We ran r²SCAN+rVV10 on the V$_{4}$CrMn(110) surface (No. 123) (6.1 Å film) and found that its density of states within about 0.2 eV of the Fermi level is 1.319 states/eV per atom.